Computed values

formula & symmetry & case & theory & remark & result & experiment \\
\hline
CuAu-ordered copper gallium sulfide & - & - & r2SCAN & - & density 4.42 g/cm³; energy above competing phases 10 meV/atom; cohesive energy 3.85 eV/atom & CuGaS2 (gallite, I-42d): density 4.35 g/cm³ (calculated from X-ray cell) \\
BaCu2Zn3 & P6/mmm & (11-21) face & r²SCAN+rVV10 & - & surface energy 0.89 J/m2 & - \\
ZnGa2GeN4 & I-42m & (1 1 0) face & HSE06, as a correction to r²SCAN+rVV10 & - & ionisation energy by HSE06 6.62 eV; electron affinity by HSE06 3.62 eV & - \\
BiGeTe3 & P-31m & - & HSE06 with spin-orbit coupling & - & excess of the least direct gap over the band gap by HSE06 with spin-orbit coupling 0.00 eV; narrowing of HSE06's band gap by spin-orbit coupling 0.67 eV & - \\
Sc5Si2Te & I4/mcm & - & r²SCAN+rVV10 & - & bulk modulus 85 GPa & - \\
octasulfur monoxide (S8O) & Pca2_1 & (1 1 1) face & r²SCAN+rVV10 & - & surface energy 0.16 J/m2 & - \\
Pt2Sc2O7 & Fd-3m & - & HSE06 & - & magnetic moment 0.00 μB/atom & - \\
Pd3AuGa4 & R3 & - & r2SCAN & - & shear modulus 55 GPa; Young's modulus 146 GPa & - \\
Y2CuGe3 & Fmmm & - & PBEsol & - & density 6.59 g/cm³; energy above competing phases 27 meV/atom; states at Fermi level 0.28 per eV per atom & - \\
chalcopyrite CdSnP2 & I-42d & (213) surface & r2SCAN & may be polar & surface energy 0.83 J/m2 & - \\
ilmenite-type LiTaO3 & R-3 & - & r²SCAN+U & - & magnetic moment 0.00 μB/atom & - \\
BiCo8O4(PO4)3F4 & P1 & - & r²SCAN+U, without spin-orbit coupling, over all directions & - & electron effective mass 1.35 m_e & - \\
Zr2Nb3Re & R-3m & (11-23) surface & r2SCAN & - & work function 3.74 eV & - \\
GeSiSe3 & P2_1/c & - & HSE06 & - & calculated band gap 2.24 eV & - \\
Ta18PdGe11 & C2 & - & r2SCAN & - & density 13.96 g/cm³; energy above competing phases 83 meV/atom; cohesive energy 6.67 eV/atom; states at Fermi level 0.44 per eV per atom & - \\
OsRh36Sn23 & R3 & - & r2SCAN & the magnetic order is undecided & magnetic moment 0.04 μB/atom & - \\